First-principles data

Ni on Si's site in zinc-blende SiGe (space group F-43m) (an ordered alloy, charge -2, spin 1, about C3v symmetry, nucleus: Ge with 1 Ni at 2.33 Å and 3 Si at 2.39 to 2.41 Å, 2.33 Å from the atom with the most spin, mean of 3 alike) was studied in DFT-HSE06 (remark: the isotropic part lacks core polarization), where its principal ⁷³Ge hyperfine value (smallest in size) equals -30.9 MHz, its principal ⁷³Ge hyperfine value (middle in size) equals -31.1 MHz and its principal ⁷³Ge hyperfine value (largest in size) equals -34.8 MHz.
Within DFT-HSE06, a substitutional copper impurity at the germanium site in rutile germania (charge 0, spin 3/2, about Cs symmetry, nucleus: Ge with 6 O at 1.82 to 1.97 Å, 2.95 Å from the atom with the most spin) (remark: the isotropic part lacks core polarization) is found to have a principal ⁷³Ge hyperfine value (smallest in size) of 4.04 MHz, a principal ⁷³Ge hyperfine value (middle in size) of 4.32 MHz and a principal ⁷³Ge hyperfine value (largest in size) of 4.44 MHz.
Within DFT-HSE06, a substitutional tungsten impurity in alpha-germanium (at the measured lattice, charge -1, spin 1/2, about D2d symmetry, nucleus: Ge with 4 Ge at 2.45 Å, 8.01 Å from the atom with the most spin, mean of 4 alike) (remark: the isotropic part lacks core polarization) is found to have a principal ⁷³Ge hyperfine value (smallest in size) of -0.65 MHz, a principal ⁷³Ge hyperfine value (middle in size) of -0.67 MHz and a principal ⁷³Ge hyperfine value (largest in size) of -0.87 MHz.